Calculated properties

r2SCAN ΔSCF on HSE06 geometries run on bilayer of a-Al2O3 on top of a-InGaZnO4, O atom (bonded to 1 H at 0.97 Å, 1 Ga at 1.86 Å and 1 Al at 2.06 Å; bonded to the added H; 0.7 Å into the amorphous InGaZnO4 from the interface) at an O vacancy with added 2 H (charge +4; 1.8 Å into the amorphous InGaZnO4 from the interface) in a stack (remark: atoms' shifts narrowly missed their lab check; one small model of the interface; includes a wider rearrangement of the stack; atoms move off their sites; the passivant doesn't stay bonded at the defect; the defect has rebonded away from its first site) finished: defect-induced shift in the O 1s binding energy of the same atom = 3.34 eV
r2SCAN ΔSCF on r2SCAN+rVV10 geometries run on amorphous SiO2 with 4.1 OH groups/nm², O atom (in C8H11O2Si; bonded to C and Si) of the adsorbed product of the step O-H* + SiPh(OMe)3 → O-SiPh(OMe)2* + MeOH, surface coverage 0.69 nm⁻² (remark: not checked against measurements; one small patch, and a learned potential made the glass; the surface is metastable, as it has a lower form; the product may have lower forms) finished: core-level O 1s binding-energy shift (relative to O bonded to C and Si in gaseous SiPh(OMe)3) = 0.33 eV, initial-state part of the O 1s shift (relative to O bonded to C and Si in gaseous SiPh(OMe)3) = 0.87 eV, final-state (screening) part of the O 1s shift (relative to O bonded to C and Si in gaseous SiPh(OMe)3) = -0.54 eV
LAK ΔSCF on r2SCAN geometries run on glassy In2O3, hydroxyl's O at interstitial H (charge +1) (remark: a learned potential made the glass; without the cell's charged background, about 0.2 eV higher per unit of positive charge; some sites aren't minima in HSE06; some sites include a lasting rearrangement of the glass) finished: site-averaged O 1s CLS (16 sites, site BE minus mean O BE in the defect-free film) = 1.78 eV, E_b(O 1s, lowest of 16 sites) − E_b(O 1s, defect-free film mean) = 1.06 eV, ΔBE(O 1s) relative to the O mean in the defect-free film (max of 16 sites) = 2.54 eV, ΔE_B(O 1s) relative to the O average in the defect-free film (mean of the 4 sites coordinated to 2 In) = 1.54 eV, ΔE_B(O 1s) relative to the O average in the defect-free film (mean of the 11 sites coordinated to 3 In) = 1.87 eV
r2SCAN ΔSCF on r2SCAN+rVV10 geometries run on (2×1)-reconstructed Si(100) surface with each dimer atom capped by one Cl, O atom (in C2HF3O2; bonded to C, and to Si of the surface) of reacted CF3COOH (inserted into a surface Si-Si bond), surface coverage 0.85 nm⁻² (remark: not checked against measurements; other products may be lower) finished: O 1s CLS vs. C-bonded O in gas-phase CF3COOH = -1.84 eV, initial-state O 1s chemical shift referenced to C-bonded O in the free CF3COOH molecule = 0.90 eV, screening contribution to the O 1s binding energy shift with respect to O bound to C in gaseous CF3COOH = -2.74 eV
PBEsol ΔSCF on HSE06 geometries run on bilayer of a-ZrO2 on top of a-Al2O3, O atom (bonded to 1 Al at 1.84 Å and 2 Zr at 2.06 to 2.10 Å; 1.7 Å from the defect's centre; 1.3 Å into the amorphous ZrO2 from the interface) at an O vacancy (charge +2; 1.7 Å into the amorphous ZrO2 from the interface) in a stack (remark: atoms' shifts narrowly missed their lab check; one small model of the interface; includes a wider rearrangement of the stack) finished: E_B − ⟨E_B⟩ for O 1s (average taken inside the amorphous ZrO2 without the defect) = 0.81 eV, O 1s ΔBE (initial-state part, ref. mean BE inside a-ZrO2 without the defect) = 0.48 eV, final-state contribution to the O 1s core-level shift relative to the mean line inside defect-free amorphous ZrO2 = 0.33 eV
r2SCAN ΔSCF run on non-crystalline In–Ga–Zn oxide with [In]:[Ga]:[Zn] = 2:2:1, O atom (neighbours Ga at 1.84 Å (which has 4 O), Ga at 1.88 Å (4 O), In at 2.14 Å (6 O)), sample 8, generated by quenching, no defect introduced (remark: not checked against measurements; a learned potential made the glass) finished: O 1s core-level shift (CLS) from the mean O binding energy in the pristine film = 0.86 eV
HSE06 ΔSCF on r2SCAN geometries run on non-crystalline In–Ga–Zn oxide with [In]:[Ga]:[Zn] = 2:1:2, O atom (of a hydroxyl; neighbours In at 2.21 Å (which has 5 O), In at 2.25 Å (6 O); H at 0.968 Å; 0.97 Å from the defect) at interstitial H (charge -1; as a hydroxyl; nearest metals In at 2.6 Å, In at 2.6 Å, Zn at 2.7 Å, Zn at 2.8 Å and Zn at 3.0 Å) (remark: a learned potential made the glass; it may ionize in a larger cell; metals trap two of the electrons, and in HSE06 such forms are almost never as stable as charge +1; includes a lasting rearrangement of the glass; without the cell's charged background, about 0.2 eV higher per unit of positive charge) finished: O 1s core-level shift (CLS) from the mean O binding energy in the pristine film = 1.25 eV
LAK ΔSCF on r2SCAN geometries run on glassy Ga2O3, O atom (neighbours Ga at 1.95 Å (which has 3 O), Ga at 1.97 Å (5 O), Ga at 2.00 Å (4 O), Ga at 2.10 Å (5 O); 2.22 Å from the defect) at an O vacancy (charge 0; the missing O was bonded to 3 Ga; nearest metals Ga at 1.6 Å, Ga at 1.6 Å, Ga at 1.9 Å, Ga at 3.4 Å and Ga at 3.5 Å) (remark: not checked against measurements; a learned potential made the glass) finished: O 1s core-level shift (CLS) from the mean O binding energy in the pristine film = 0.69 eV
PBEsol ΔSCF on r2SCAN+rVV10 geometries run on Ru(0001)-(2×2) with 0.25 ML of O in hcp sites, O atom (bonded to O, and to Ru of the surface) of intact adsorbed O3, surface coverage 0.99 nm⁻² (remark: not checked against measurements; at best metastable, as a reacted form is lower) finished: O 1s binding energy shift relative to O bonded to O in gas-phase O3, after adding the work function of the adsorbate-free surface = -5.35 eV
PBEsol ΔSCF on HSE06 geometries run on HfO2/SiO2/(001) Si heterostructure, O atom (bonded to 4 Hf at 2.11 to 2.33 Å; 1.9 Å into the amorphous HfO2 from the SiO2/HfO2 interface nearest the channel's upper face) in a stack (remark: atoms' shifts narrowly missed their lab check; one small model of the interface; a final state kept from drawing electrons into an empty level; includes this model's interface dipole) finished: O 1s core-electron binding-energy shift ΔE_b against the interior average of the amorphous SiO2 on the top face of the channel = -1.16 eV, O 1s ΔBE (initial-state part, ref. mean BE inside a-SiO2 on the top side of the channel) = 0.06 eV, core-hole screening component of the oxygen 1s XPS shift from the mean peak position inside the amorphous SiO2 covering the channel's top face = -1.22 eV
HSE06 ΔSCF run on As-terminated In0.5Ga0.5As(001)/Al2O3 heterostructure, O atom (bonded to 3 Al at 1.79 to 1.85 Å; 4.1 Å into the amorphous Al2O3 from the interface) in a stack (remark: atoms' shifts narrowly missed their lab check; one small model of the interface; the alloy is an ordered stand-in) finished: O 1s BE shift (reference: mean peak position inside the amorphous Al2O3 film) = 0.21 eV
r2SCAN ΔSCF run on amorphous In-Ga oxide (In:Ga = 2:1), O atom (neighbours Ga at 1.95 Å (which has 5 O), Ga at 2.11 Å (4 O), In at 2.15 Å (5 O), In at 2.22 Å (5 O); 2.49 Å from the defect) at an O vacancy holding two H (charge 0; as two H on metals; the missing O was bonded to 3 In and 1 Ga; nearest metals Ga at 1.9 Å, In at 2.2 Å, In at 2.3 Å, In at 2.5 Å and In at 3.4 Å) (remark: not checked against measurements; a learned potential made the glass) finished: O 1s core-level shift (CLS) from the mean O binding energy in the pristine film = 0.13 eV
PBEsol ΔSCF on r2SCAN+rVV10 geometries run on hydroxylated wurtzite ZnO(0001) (5.6 bridging OH/nm²), O atom (in C2F3O2; bonded to C, and to Zn of the surface; one of 2 alike) of the adsorbed product of the step OH* + CF3COOH → O2CCF3* + H2O, surface coverage 0.92 nm⁻² (remark: not checked against measurements; the slab has an unscreened polarization field; the product may have lower forms) finished: O 1s CLS vs. C-bonded O in gas-phase CF3COOH = -3.80 eV
LAK ΔSCF on r2SCAN geometries run on amorphous In-Ga-Zn oxide (In:Ga:Zn = 1:1:4), O atom (neighbours Zn at 1.96 Å (which has 4 O), Zn at 2.04 Å (5 O), In at 2.07 Å (5 O), Zn at 2.08 Å (4 O); 2.49 Å from the defect) at interstitial H (charge -1; as H on metal; nearest metals Ga at 1.5 Å, Ga at 2.3 Å, Zn at 2.5 Å, Zn at 3.0 Å and Ga at 3.1 Å) (remark: not checked against measurements; a learned potential made the glass; usually not the lowest form at this charge; without the cell's charged background, about 0.2 eV higher per unit of positive charge) finished: O 1s core-level shift (CLS) from the mean O binding energy in the pristine film = -0.68 eV
HSE06 ΔSCF on r2SCAN geometries run on melt-quenched amorphous InGaZnO4 (quench rate 3 K/ps), O atom (neighbours Ga at 1.96 Å (which has 5 O), In at 2.16 Å (5 O), In at 2.19 Å (6 O), In at 2.21 Å (4 O); 2.52 Å from the defect) at an O vacancy holding one H (charge +1; as H on metal; the missing O was bonded to 3 Ga; nearest metals Ga at 1.6 Å, Ga at 2.1 Å, Ga at 2.7 Å, Ga at 2.8 Å and In at 3.3 Å) (remark: not checked against measurements; a learned potential made the glass; includes a lasting rearrangement of the glass; without the cell's charged background, about 0.2 eV higher per unit of positive charge) finished: O 1s core-level shift (CLS) from the mean O binding energy in the pristine film = 0.02 eV
HSE06 ΔSCF on r2SCAN+rVV10 geometries run on hydroxylated m-HfO2(-111) with terminal and bridging OH coverages of 2.3 and 2.3 nm⁻², O atom (bonded to C and Al, and to Hf of the surface) of intact adsorbed AlMe2(OiPr), surface coverage 0.76 nm⁻² (remark: not checked against measurements) finished: ΔE_B(O 1s) relative to gas-phase Al(CH3)2(OiPr) (O bonded to C and Al) = -0.42 eV
LAK ΔSCF on r2SCAN geometries run on amorphous indium zinc oxide with an atomic In:Zn ratio of 1:3, O atom (neighbours Zn at 1.90 Å (which has 4 O), In at 2.12 Å (5 O), Zn at 2.17 Å (5 O), In at 2.18 Å (6 O)), sample 3, generated by quenching, no defect introduced (remark: not checked against measurements; a learned potential made the glass) finished: O 1s core-level shift (CLS) from the mean O binding energy in the pristine film = 0.24 eV
HSE06 ΔSCF on r2SCAN geometries run on amorphous In-Ga-Zn oxide (In:Ga:Zn = 3:1:1), O atom (neighbours Ga at 1.94 Å (which has 4 O), In at 2.07 Å (4 O), In at 2.19 Å (6 O), In at 2.30 Å (6 O)), defect-free, quenched sample 2 (remark: not checked against measurements; a learned potential made the glass) finished: O 1s core-level shift (CLS) from the mean O binding energy in the pristine film = 0.98 eV
r2SCAN ΔSCF on HSE06 geometries run on a-Al2O3/β-Ga2O3(-201), O atom (bonded to 3 Ga at 1.82 to 1.90 Å; 1.1 Å into the β-Ga2O3 from the interface) in a stack (remark: atoms' shifts narrowly missed their lab check; one small model of the interface; the glass has partly ordered) finished: O 1s CLS vs. the average BE in the β-Ga2O3 interior = 0.25 eV
PBEsol ΔSCF on r2SCAN geometries run on ordered Hf0.5Zr0.5O2 in Pc, interstitial H neighboring an O interstitial (H_i–O_i), polar orthorhombic phase, Hf and Zr in alternate (001) planes, charge -3, atom: O with 3 Zr at 2.06 to 2.83 Å, 1 Hf at 2.08 Å and 5 O at 2.31 to 2.61 Å, part of the defect (remark: such values missed their lab check) finished: O 1s XPS chemical shift vs. the mean of all oxygen sites in the defect-free crystal = -1.06 eV
r2SCAN ΔSCF on HSE06 geometries run on SiO2 on Si(001) (model 3), O atom (bonded to 2 Si at 1.61 to 1.62 Å with an angle of 157°; 4.7 Å into the amorphous SiO2 from the interface) in a stack (remark: atoms' shifts narrowly missed their lab check; one small model of the interface) finished: O 1s BE shift (reference: mean peak position inside the amorphous SiO2 film) = 0.15 eV
PBEsol ΔSCF on HSE06 geometries run on amorphous SiO2 on β-Ga2O3(010), O atom (bonded to 3 Ga at 1.83 to 1.93 Å; 2.2 Å into the β-Ga2O3 from the interface) in a stack (remark: atoms' shifts narrowly missed their lab check; one small model of the interface) finished: O 1s CLS vs. the average BE in the β-Ga2O3 interior = 0.00 eV, initial-state part of the O 1s shift (relative to the mean line inside the β-Ga2O3) = -0.17 eV, final-state (screening) part of the O 1s shift (relative to the mean line inside the β-Ga2O3) = 0.17 eV
LAK ΔSCF on r2SCAN geometries run on non-crystalline In–Ga–Zn oxide with [In]:[Ga]:[Zn] = 5:1:6, O atom (neighbours Ga at 1.92 Å (which has 5 O), In at 2.25 Å (5 O), In at 2.27 Å (5 O), In at 2.43 Å (6 O), In at 2.51 Å (6 O); 2.55 Å from the defect) at interstitial H (charge -1; as H on metal; nearest metals In at 2.1 Å, In at 2.2 Å, In at 2.2 Å, In at 2.9 Å and Zn at 2.9 Å) (remark: not checked against measurements; a learned potential made the glass; usually not the lowest form at this charge; without the cell's charged background, about 0.2 eV higher per unit of positive charge) finished: O 1s core-level shift (CLS) from the mean O binding energy in the pristine film = -0.23 eV
PBEsol ΔSCF on r2SCAN+rVV10 geometries run on bare (0001) β-Si3N4, O atom (bonded to C, and to Si of the surface) of intact adsorbed acetic acid, surface coverage 0.67 nm⁻² (remark: not checked against measurements; the surface is metastable, as it has a lower form; at best metastable, as a reacted form is lower) finished: O 1s CLS vs. C-bonded O in gas-phase AcOH = -0.81 eV